Simulation summary

[r2SCAN with semicore states] In-Ga-Zn oxide (amorphous, 4:1:1 metal atomic ratio), O atom (bonded to 3 In at 2.06 to 2.18 Å), defect-free, quenched sample 1 (remark: such values missed their lab check; a learned potential made the glass): quadrupole coupling C_Q of ¹⁷O = 5.73 MHz
[LAK on r2SCAN geometries] low-density amorphous InGaZnO4 (5.24 g/cm³), O atom (bonded to 1 In and 2 Zn; to 1 In, 1 Ga and 2 Zn without the defect; 3.12 Å from the defect) at an O vacancy (charge 0; the missing O was bonded to 1 In, 2 Ga and 1 Zn; nearest metals Zn at 1.7 Å, Ga at 1.8 Å, Ga at 1.9 Å, In at 2.5 Å and Zn at 3.7 Å) (remark: such values missed their lab check; a learned potential made the glass): quadrupole coupling C_Q of ¹⁷O = 4.62 MHz
[DFT (r2SCAN)] In-Ga-Zn oxide (amorphous, 5:1:3 metal atomic ratio), O atom (bonded to 2 In and 2 Zn; 2.90 Å from the defect) at an O vacancy holding one H (charge -1; as H on metal; the missing O was bonded to 2 In, 1 Ga and 1 Zn; nearest metals In at 1.8 Å, In at 1.9 Å, In at 2.7 Å, In at 3.3 Å and Ga at 3.6 Å) (remark: such values missed their lab check; a learned potential made the glass; it may ionize in a larger cell; metals trap two of the electrons, and in HSE06 such forms are almost never as stable as charge +1): quadrupole coupling C_Q of ¹⁷O = -1.83 MHz, field-gradient asymmetry η = 0.89
[HSE06 on r2SCAN geometries] In-Ga-Zn oxide (amorphous, 2:1:2 metal atomic ratio), O atom (bonded to 3 In and 1 Zn; 2.73 Å from the defect) at interstitial H (charge -1; as H on metal; nearest metals In at 1.9 Å, In at 2.0 Å, Zn at 3.1 Å, Zn at 3.2 Å and In at 3.3 Å) (remark: such values missed their lab check; a learned potential made the glass; the structure isn't a minimum in HSE06; usually not the lowest form at this charge): quadrupole coupling C_Q of ¹⁷O = 3.58 MHz
[DFT (r2SCAN)] indium gallium oxide (amorphous, 1 In per 2 Ga), O atom (bonded to 3 Ga; 3.08 Å from the defect) at interstitial H (charge +1; as a hydroxyl; nearest metals Ga at 2.5 Å, Ga at 2.6 Å, In at 2.7 Å, Ga at 2.7 Å and In at 2.9 Å) (remark: such values missed their lab check; a learned potential made the glass; includes a lasting rearrangement of the glass): quadrupole coupling C_Q of ¹⁷O = 7.04 MHz, field-gradient asymmetry η = 0.35
[LAK on r2SCAN geometries] amorphous In-Ga-Zn oxide (In:Ga:Zn = 1:3:2), O atom (bonded to 2 Ga and 1 Zn at 1.84 to 1.97 Å) (the higher in coupling of 2 such), defect-free, quenched sample 3 (remark: such values missed their lab check; a learned potential made the glass): quadrupole coupling C_Q of ¹⁷O = 4.25 MHz
[LAK on r2SCAN geometries] In-Ga-Zn oxide (amorphous, 3:1:1 metal atomic ratio), O atom (bonded to 3 In and 1 Ga at 2.05 to 2.55 Å), defect-free, quenched sample 2 (remark: such values missed their lab check; a learned potential made the glass): quadrupole coupling C_Q of ¹⁷O = -1.34 MHz
[HSE06 on r2SCAN geometries] amorphous In-Ga-Zn oxide (In:Ga:Zn = 1:1:2), O atom (bonded to 1 In, 2 Ga and 1 Zn; to 2 Ga and 2 Zn without the defect; 2.83 Å from the defect) at interstitial H (charge -1; as a hydroxyl; nearest metals Zn at 2.4 Å, Ga at 2.6 Å, Ga at 2.7 Å, Zn at 3.0 Å and Ga at 3.0 Å) (remark: such values missed their lab check; a learned potential made the glass; metals trap two of the electrons, and in HSE06 such forms are almost never as stable as charge +1): quadrupole coupling C_Q of ¹⁷O = 3.46 MHz
[r2SCAN with semicore states] indium zinc oxide (amorphous, 2 In per 1 Zn), O atom (bonded to 1 In and 3 Zn at 1.95 to 2.29 Å), defect-free, quenched sample 2 (remark: such values missed their lab check; a learned potential made the glass): quadrupole coupling C_Q of ¹⁷O = -2.55 MHz
[LAK on r2SCAN geometries] indium gallium oxide (amorphous, 3 In per 1 Ga), O atom (bonded to 3 In; to 4 In without the defect; 2.40 Å from the defect) at an O vacancy (charge +2; the missing O was bonded to 3 In and 1 Ga; nearest metals In at 2.4 Å, In at 2.4 Å, In at 2.7 Å, Ga at 3.0 Å and Ga at 3.5 Å) (remark: such values missed their lab check; a learned potential made the glass; includes a lasting rearrangement of the glass): quadrupole coupling C_Q of ¹⁷O = 5.06 MHz
[LAK on r2SCAN geometries] amorphous In-Ga-Zn oxide (In:Ga:Zn = 1:1:4), O atom (bonded to 2 In and 1 Zn; to 2 In and 2 Zn without the defect; 2.97 Å from the defect) at interstitial H (charge +1; as a hydroxyl; nearest metals Zn at 2.3 Å, Ga at 2.5 Å, Zn at 2.5 Å, In at 2.6 Å and Zn at 2.9 Å) (remark: such values missed their lab check; a learned potential made the glass; includes a lasting rearrangement of the glass): quadrupole coupling C_Q of ¹⁷O = -2.82 MHz
[HSE06 on r2SCAN geometries] indium gallium oxide (amorphous, 2 In per 1 Ga), O atom (bonded to 3 In; 3.41 Å from the defect) at an O vacancy (charge +2; the missing O was bonded to 3 In and 1 Ga; nearest metals Ga at 2.1 Å, In at 2.2 Å, In at 2.6 Å, In at 2.6 Å and Ga at 3.3 Å) (remark: such values missed their lab check; a learned potential made the glass): quadrupole coupling C_Q of ¹⁷O = 5.65 MHz
[DFT (r2SCAN)] In-Ga-Zn oxide (amorphous, 3:1:2 metal atomic ratio), O atom (bonded to 2 In, 1 Ga and 1 Zn at 1.88 to 2.27 Å), defect-free, quenched sample 4 (remark: such values missed their lab check; a learned potential made the glass; the sign means little, as η is near 1): quadrupole coupling C_Q of ¹⁷O = -2.24 MHz, field-gradient asymmetry η = 0.92
[LAK on r2SCAN geometries] amorphous In-Ga-Zn oxide (In:Ga:Zn = 1:4:1), O atom (neighbours Ga at 1.92 Å (which has 4 O), In at 2.15 Å (5 O), Ga at 2.18 Å (5 O), In at 2.19 Å (5 O); 2.5 Å from the defect) at an O vacancy (charge +2; the missing O was bonded to 1 In and 2 Ga; nearest metals In at 2.2 Å, Ga at 2.7 Å, Ga at 2.8 Å, In at 3.3 Å and Ga at 3.5 Å) (remark: such values missed their lab check; a learned potential made the glass; the sign means little, as η is near 1): quadrupole coupling C_Q of ¹⁷O = -3.38 MHz, field-gradient asymmetry η = 0.91
[HSE06 on r2SCAN geometries] amorphous In-Ga-Zn oxide (In:Ga:Zn = 4:2:3), O atom (bonded to 3 In and 1 Zn at 2.00 to 2.26 Å), defect-free, quenched sample 4 (remark: such values missed their lab check; a learned potential made the glass): quadrupole coupling C_Q of ¹⁷O = -3.59 MHz